We ran GLLB-SC on PbGe3Si2N8 (space group R-3m) and found that its average electron effective mass is 0.32 m_e.